Simulation summary

[DFT-r2SCAN] Ba2PdIn2 (C2/m, no. 12): optical reflectivity R at 450 nm = 42 %, optical reflectivity R at 550 nm = 48 %, optical reflectivity R at 633 nm = 53 %, optical reflectivity R at 650 nm = 54 %
[DFT-r2SCAN] W4Pt5Cu (P4/mmm, no. 123): bare plasma frequency ωpl = 5.34 eV, √⟨v_F²⟩ = 5.46 ×10⁵ m/s, electrical resistivity times electron MFP = 10.7 ×10⁻¹⁶ Ω m², ħω_p,min = 3.67 eV, ωp,max = 6.00 eV, figure of merit ρλ along the optimal transport axis = 8.45 ×10⁻¹⁶ Ω m²
[DFT-HSE06] Cs3TlO3 (C2/m, no. 12): computed minimum direct band gap = 3.11 eV, computed SOC-corrected band gap = 3.06 eV, computed min. direct gap (incl. SOC) = 3.11 eV
[DFT-r2SCAN] MnAu3Zn4 (I4/mmm): magnetization = 0.39 T, degree of spin polarisation at the Fermi energy = 7 %
[DFT-r2SCAN] Mg3PN (P2_1/m, no. 11): computed band gap = 2.03 eV
[r²SCAN+U shifted to the HSE06 gap] AcFeIrO6 (P312, no. 149): n∞ = 2.59, electronic part of the relative permittivity (εel) = 6.68, refractive index at a wavelength of 589 nm = 3.02, long-wavelength birefringence = 0.195, birefringence at 589 nm = 0.252, direct-transition absorption onset at α = 1 × 10⁴ cm⁻¹ = 1.54 eV
[DFT-r2SCAN] BaSrHg4 (P6/mmm): bare plasma frequency ωpl = 3.86 eV, √⟨v_F²⟩ = 4.78 ×10⁵ m/s, electrical resistivity times electron MFP = 17.3 ×10⁻¹⁶ Ω m², ħω_p,min = 3.30 eV, ωp,max = 4.11 eV, figure of merit ρλ along the optimal transport axis = 15.6 ×10⁻¹⁶ Ω m²
[DFT-r2SCAN] RbZn4(BO3)3 (P2/c, no. 13): 44 component of the elastic stiffness tensor in Voigt notation = 27.5 GPa, 55 component of the elastic stiffness tensor in Voigt notation = 28.1 GPa, 66 component of the elastic stiffness tensor in Voigt notation = 23.3 GPa, 15 component of the elastic stiffness tensor in Voigt notation = 20.3 GPa, 25 component of the elastic stiffness tensor in Voigt notation = 3.6 GPa, 35 component of the elastic stiffness tensor in Voigt notation = 23.9 GPa
[r²SCAN+rVV10] La3BiS6 (Cmc2_1, no. 36): S 3p orbital occupancy per atom = 4.7, band center ε_3p − E_VBM of occupied S states = -1.72 eV
[r²SCAN+rVV10] TlLa5Te4 (I4/m): ε2^inter(0.5 eV) = 24, ε2^inter(0.75 eV) = 15, ε2^inter(1 eV) = 17, ε2^inter(1.25 eV) = 13, ε2^inter(1.5 eV) = 11, ε2^inter(2 eV) = 7.9
[DFT-r2SCAN] NbWFe4 (F-43m, no. 216) (remark: metallic, and in good metals electrons carry most of the heat): bulk-to-shear modulus ratio = 1.80, longitudinal sound velocity vL = 5.83 km s⁻¹, vt = 3.29 km s⁻¹, mean sound velocity vm = 3.66 km s⁻¹, Debye temp. = 461 K, κL,min = 1.2 W/m·K
[DFT-r2SCAN] Dy(SeO3)Cl (Pnma): electron effective mass m* = 3.80 m0
[DFT-HSE06] LiGa(CO3)2 (R-3): computed band gap = 5.87 eV
[DFT-r2SCAN] Sr3BiAlO6 (P21/c): m*_DOS (electrons) = 3.3 m0, effective DOS Nc (T = 300 K) = 1.5e+20 cm^-3, energy separation to the next conduction band = 0.00 eV, hole eff. mass = 1.3 m0, hole density-of-states effective mass = 2.1 m0, VB effective density of states at room temperature = 7.6e+19 cm^-3
[DFT-r2SCAN] ScRuAl2 (P2_1/m, no. 11): unscreened free-carrier plasma energy ħω_p = 3.51 eV, lowest principal unscreened plasma frequency = 3.18 eV, lowest plasmon energy = 17.14 eV, solar absorptance of an opaque sample = 45 %, visible transmittance T_vis at a film thickness of 10 nm = 24 %, spectral width of the indefinite-permittivity range = 0.00 eV
[r²SCAN with spin–orbit coupling] C5H9Al3FN2O12P3 (P-1, no. 2): valence-band spin-splitting energy = 0.00 meV, valence-band spin-splitting coefficient α = 0.00 eV Å, conduction band spin-splitting energy = 0.00 meV, spin-splitting strength α in the conduction band = 0.00 eV Å